Simulation summary

## Ti on the Ni site at the Σ3 (111)[1-10] symmetric tilt grain boundary of CsCl-type NiAl, 1.76 solute atoms per nm²
RPBE results
remark: not checked against measurements
E_seg at the most stable site vs. the same site type in bulk NiAl (negative if bound): -0.66 eV